Simulation summary

crystal; space group; system; theory; remark; result
AlRh; Pm-3m; isolated [111] nanowire with a diameter of 0.96 nm, made, 28 atoms per repeat, as Al14Rh14, 300 K, current along the wire; PBEsol + non-self-consistent spin-orbit coupling on rescaled r2SCAN geometries; not checked against measurements; "ballistic conductance G_b 5.02 G₀; area-normalized ballistic conductance 0.544 ×10¹⁵ S/m²; ballistic conductance per unit area normalised by its bulk value 1.27; conductivity relative to bulk at the same constant relaxation time 0.338"
zincblende AlP; F-43m; B replacing Al (B_Al), in the growth that favours it most, with chemical potentials relative to the elements of -0.26 eV for B and -0.79 eV for Al; r2SCAN with HSE06 band edges; "the defect may not keep this charge in a larger cell; not checked against measurements"; formation energy at the VBM for charge state -1 4.40 eV
amorphous In-Ga-Zn-O (In:Ga:Zn = 10:1:1); -; "O atom (bonded to 3 In and 1 Ga; 3.71 Å from the defect) at an O vacancy holding two H (charge 0; as two H on metals; the missing O was bonded to 3 In; nearest metals In at 1.7 Å, In at 2.3 Å, In at 2.3 Å, In at 3.1 Å and In at 3.6 Å)"; r2SCAN; "not checked against measurements; a learned potential made the glass; with the core hole its sign may differ"; "initial-state chemical shift of the O 1s binding energy from its mean in the defect-free film 0.41 eV; ΔE_B(O 1s, initial state) with respect to the same site in the defect-free cell 0.01 eV"
cubic SiC (3C, F-43m) with 3.7% of the silicon atoms replaced by tellurium (1.8×10²¹ cm⁻³); -; periodic array of neutral dopants, at the undoped r2SCAN lattice, site symmetry -43m, no spin-orbit coupling; HSE06 on r2SCAN geometries; "this method missed its lab check; another form is close in energy, and other methods may prefer it; the Fermi level is uncertain"; E_F − E_V 3.107 eV
amorphous In-Ga-Zn-O (In:Ga:Zn = 2:1:2); -; In atom (bonded to 6 O at 2.08 to 2.31 Å), defect-free, quenched sample 3; r2SCAN with semicore states; "such values missed their lab check, which had only other elements; a learned potential made the glass"; C_Q(¹¹⁵In) 134 MHz
gas-phase reaction Rh(MeCp)(C2H4)2 → Rh(MeCp)(C2H4) + C2H4; -; -; r2SCAN-D4//PBE0-D3(BJ); not checked against measurements; BDE at 298 K 176.6 kJ/mol
electron-attachment-induced cleavage of vapor-phase FeCl(CO) into neutral Fe(CO) and the atomic chlorine anion; -; -; B2GP-PLYP-D3(BJ)//ωB97X-D3(BJ); "not checked against measurements; spin-contaminated; a ground state's spin is unsure"; thermochemical threshold at 0 K 0.89 eV
amorphous Ta2O5 with 4.7 OH per nm²; -; "band of the Ta-O stretch of OH bonded to Ta (mixed with the bend of OH bonded to Ta; the lower in wavenumber of 2 such; one mode per cell), 1.3 nm² cell"; rev-vdW-DF2; "such values missed their lab check in r2SCAN+rVV10; one small patch, and a learned potential made the glass; less sure, as it couples to atoms that were held"; ω_harm 557 1/cm